Simulation summary

optB86b-vdW predicts that Se substituting for Br in ThBrCl in P21/m (1 in 8) has a DOS near E<sub>F</sub> (about ±0.4 eV) of 0.492 states/eV per atom.
DFT-HSE06 gives RbTl<sub>4</sub>AgO<sub>2</sub>S in P4/mmm a DOS near E<sub>F</sub> (about ±0.4 eV) of 0.098 states/eV per atom.